First-principles data

[DFT-PBEsol] MgZrGa6 [P4/mmm], neutral Ga-on-Mg antisite, 32-atom cell, from the pure elements: formation energy = 0.61 eV
[DFT-HSE06] W-Rh compound WRh5 [Amm2, #38], neutral Rh vacancy (V_{Rh}) (site 2 of 5), 36-atom cell, W-rich (remark: doubtful: it includes the strain energy of another functional's geometry): formation energy = 1.94 eV
[DFT-PBEsol] manganese iron zinc nitride MnFe2ZnN [P4/mmm, #123], neutral Mn on the Zn site (Mn_{Zn}), 30-atom cell, from the pure elements: formation energy = 1.22 eV
[DFT-PBEsol] In2Ga2PSb3 [P3m1, #156], neutral In on the Ga site (In_{Ga}) (next to 1 P and 3 Sb), 32-atom cell, from the pure elements: formation energy = 0.26 eV
[DFT-r2SCAN] HfZr3P4 [P3m1], neutral Zr vacancy (site 3 of 3), 32-atom cell, from the pure elements: formation energy = 4.03 eV
[DFT-r2SCAN] W4MoGe5Si5 [Cm, #8], neutral W on the Si site (W_{Si}) (site 4 of 5), 30-atom cell, from the pure elements: formation energy = 3.36 eV
[DFT-PBEsol] USbTe [P4/nmm, #129], neutral H in an interstitial position (H_{i}), 24-atom cell, from the pure elements: formation energy = 0.33 eV
[DFT-PBEsol] gadolinium copper oxide GdCu2O4 [I41/a, #88], neutral Gd vacancy (V_{Gd}), 28-atom cell, from the pure elements: formation energy = 10.40 eV
[DFT-HSE06] Rh-Ag-Ga compound Rh2AgGa2 [P4/mbm, #127], neutral Rh on the Ag site (Rh_{Ag}), 30-atom cell, from the pure elements (remark: doubtful: it includes the strain energy of another functional's geometry): formation energy = 0.09 eV
[DFT (LDA)] cobalt nickel silicide Co6NiSi7 [C2/m, #12], neutral B in an interstitial position (B_{i}), 28-atom cell, from the pure elements (remark: doubtful: it includes the strain energy of another functional's geometry): formation energy = 0.83 eV
[PET-OMat-S (machine-learned potential)] titanium nickel silicide Ti3Ni4Si4 [C2/m, #12], neutral Ti on the Ni site (Ti_{Ni}), 33-atom cell, from the pure elements: formation energy = 1.73 eV
[rVV10] titanium tin platinum selenide TiSnPt2Se8 [P3m1, #156], neutral Sn on the Pt site (Sn_{Pt}) (site 1 of 2), 36-atom cell, from the pure elements: formation energy = 0.08 eV
[MACE-MPA-0 (machine-learned potential)] potassium tantalum oxide KTaO3 [Cmmm, #65], neutral Ta vacancy (V_{Ta}), 40-atom cell, from the pure elements: formation energy = 13.45 eV
[DFT-HSE06] Sc-Cu-Ga compound Sc2CuGa2 [P4/mbm, #127], neutral Sc on the Ga site (Sc_{Ga}), 30-atom cell, from the pure elements (remark: doubtful: it includes the strain energy of another functional's geometry): formation energy = 1.87 eV
[DFT-PBEsol] ordered AlP0.6Sb0.4 [Imm2, #44], neutral Al on the P site (Al_{P}) (site 2 of 2), 50-atom cell, from the pure elements (remark: doubtful: it relaxed to a cell whose proportions differ from the given one's by over 8%): formation energy = 3.60 eV
[DFT-HSE06] Fe2B2O5 [P-1, #2], neutral O vacancy (V_{O}) (site 5 of 5), 36-atom cell, from the pure elements (remark: doubtful: it includes the strain energy of another functional's geometry): formation energy = 5.28 eV
[MACE-MPA-0 (machine-learned potential)] La-Sn compound La2Sn5 [P2/m, #10], neutral N in an interstitial position (N_{i}), 28-atom cell, La-rich: formation energy = -0.41 eV
[DFT (LDA)] Ga3Al5PAs7 [Pm, #6], neutral Al vacancy (V_{Al}) (site 2 of 5), 32-atom cell, from the pure elements (remark: doubtful: it includes the strain energy of another functional's geometry): formation energy = 4.54 eV
[rVV10] LiH3NI [P21, #4], neutral H vacancy (V_{H}) (site 1 of 3), 24-atom cell, from the pure elements: formation energy = 2.50 eV
[DFT-PBEsol] Ta-Rh-Ni compound TaRh2Ni [P4/mmm, #123], neutral Rh on the Ta site (Rh_{Ta}), 32-atom cell, from the pure elements: formation energy = 3.23 eV
[DFT (LDA)] Zr5Pb3Se [P63/mcm], neutral Pb interstitial, 36-atom cell, from the pure elements (remark: doubtful: it includes the strain energy of another functional's geometry): formation energy = 4.39 eV
[DFT-HSE06] RhCuAl2 [Fm-3m], neutral Cu-on-Al antisite, 32-atom cell, from the pure elements (remark: doubtful: it includes the strain energy of another functional's geometry): formation energy = 0.93 eV
[r²SCAN+D3(BJ)] Zr2Sn3S5Se5 [P3m1], neutral Zr vacancy (next to 6 S), 45-atom cell, from the pure elements: formation energy = 9.47 eV
[BEEF-vdW] Ag-Cu-Al compound Ag6Cu5Al [Amm2, #38], neutral Cu vacancy (V_{Cu}) (next to 4 Ag and 8 Cu), 36-atom cell, from the pure elements (remark: doubtful: it includes the strain energy of another functional's geometry): formation energy = 0.47 eV